Calculations on tetragonal Ga₂SbS₄ (1 0 0) (space group No. 87) (3.6 Å thick) with DFT-PBEsol yield a surface energy γ of 0.42 J/m^2.